| crystal | system | method | remark | imaginary vibrational frequency of F in the fixed host (lowest of three modes) [cm⁻¹] | median of the three fluorine vibration frequencies in the frozen-host approximation [cm⁻¹] | highest of the three F vibrational frequencies with host atoms fixed [cm⁻¹] |
|---|---|---|---|---|---|---|
| added fluorine atom in amorphous Ta₂N | in one cell, at the highest saddle of the easiest endless path, with nearby atoms Ta 2.00, Ta 2.18, N 2.23, Ta 2.39, Ta 2.43 Å away | r2SCAN | a learned potential made the glass | 137 | 228 | 588 |